MgO, nitrogen-nitrogen pair (N_O–N_O), charge -1, spin 1/2, about D2h symmetry, nucleus: Mg with 5 O at 2.11 to 2.13 Å and 1 N at 2.12 Å, 2.12 Å from the atom with the most spin, mean of 4 alike / r2SCAN on HSE06 geometries (remark: the isotropic part lacks core polarization) / isotropic ²⁵Mg hyperfine coupling a -2.80 MHz / axial ²⁵Mg hyperfine coupling b (A∥ = a + 2b) -0.83 MHz
4H-SiC (space group P63mc), Mg on Si's site next to interstitial O, 4H polytype, charge +1, spin 1/2, on the quasi-cubic site of Si, about C1 symmetry, nucleus: Mg with 1 O at 1.99 Å and 4 C at 2.02 to 2.46 Å, part of the defect, 2.1 Å from the atom with the most spin / DD-PBE0 on HSE06 geometries (remark: the isotropic part lacks core polarization) / isotropic ²⁵Mg hyperfine coupling a 6.00 MHz / axial ²⁵Mg hyperfine coupling b (A∥ = a + 2b) -3.96 MHz
AlN, magnesium-magnesium pair (Mg_Al–Mg_Al), charge -1, spin 1/2, about Cs symmetry, nucleus: Mg with 4 N at 1.99 to 2.14 Å, part of the defect, 2.14 Å from the atom with the most spin / DD-PBE0 on HSE06 geometries (remark: the isotropic part lacks core polarization) / isotropic ²⁵Mg hyperfine coupling a 4.98 MHz / axial ²⁵Mg hyperfine coupling b (A∥ = a + 2b) -1.77 MHz
wurtzite GaN (space group P63mc), Mg on Ga's site next to interstitial F, charge -1, spin 1/2, about Cs symmetry, nucleus: Mg with 1 F at 1.85 Å and 3 N at 2.00 to 2.04 Å, part of the defect, 2.88 Å from the atom with the most spin / PBEsol on HSE06 geometries (remark: the isotropic part lacks core polarization) / isotropic ²⁵Mg hyperfine coupling a 0.60 MHz / axial ²⁵Mg hyperfine coupling b (A∥ = a + 2b) -0.20 MHz